| Formula | System | Theory | Remark | Result |
|---|---|---|---|---|
| non-crystalline HfO2 with 6.7 surface OH groups per square nanometer | reaction O-H* + HfCp(NMe2)3 → O-Hf(C5H5)(NMe2)2* + HNMe2 (HfCp(NMe2)3 = (cyclopentadienyl)tris(dimethylamido)hafnium) at a full inhibitor layer of octylphosphonic acid (bound by OctPO3H2 + OH* → PC8H17O3* + H* + H2O; 5.0 per nm²), 1.19 nm² surface unit cell, gas-phase pressure of 10 Pa | transition-state theory on ωB97M-V//r2SCAN+rVV10 | not checked against measurements; a structure isn't fully relaxed; from a constrained structure, not a true saddle; one patch of a glass that a learned potential made; the reference layer relaxed to a lower form; with estimated vibrations | log10 of the forward rate constant from the adsorbed state (s⁻¹) at 250 °C -158.6 |
| bare Ru(0001) | reaction Ru(tmm)(CO)3 → Ru(tmm)(CO)2* + CO* (Ru(tmm)(CO)3 = tricarbonyl(trimethylenemethane)ruthenium) at a full inhibitor layer of (tert-butyl)(dimethylamino)dimethylsilane (bound by SiMe2(tBu)(NMe2) → SiC8H20N* + ½ H2; 1.9 per nm²), less one molecule per cell,, 1.57 nm² cell | optB88-vdW//r2SCAN+rVV10 | not checked against measurements | reaction energy to the adsorbed products, relative to the separated reactants -3.45 eV |
| clean Cu(111) surface | reaction 2 PC6H6O3* → PC6H6O2* + PC6H5O3* + HO* at a full inhibitor layer of phenylphosphonic acid (bound by PhPO3H2 → PC6H6O3* + ½ H2; 4.7 per nm²), supercell area of 1.48 nm² | transition-state theory on optB88-vdW//r2SCAN+rVV10 | r2SCAN+rVV10 missed its lab check on layers' densities and losses; other bonds change too; the products may lie far above their lowest places; with estimated vibrations | decadic logarithm of the reverse reaction rate constant, k in s⁻¹, at 250 °C 9.0 |
| β-Si3N4(0001) with 6.0 OH and 6.0 NH per nm², carrying the product of O-H* + RuCpEt(CO)2 → O-Ru(C5H5)(CO)2* + C2H6 | H2 adsorbed, 1.50 nm² cell | HSE06-D3(BJ)//r2SCAN+rVV10 | not checked against measurements; the slab has a lower form | energy of molecular adsorption, with negative values meaning bound -0.10 eV |